SiH(NMe2)3 adsorbed on Ru(0001), with a quarter layer of O in hcp hollows (2×2), coverage 0.99 per nm², reacted: split into SiC6H18N3 (on O) and H (on Ru), 1 Si-H bond opened; vdW-DF2 (remark: not checked against measurements; other products may be lower); reactive adsorption energy from the gas (negative if exothermic): -1.80 eV
acetic acid adsorbed on bare β-Si3N4(0001), coverage 0.67 per nm², reacted: split into C2H3O (on N and Si) and OH (on Si), 1 C-O bond opened; r2SCAN+rVV10 (remark: not checked against measurements; the surface is metastable, as it has a lower form; other products may be lower); reactive adsorption energy from the gas (negative if exothermic): -6.06 eV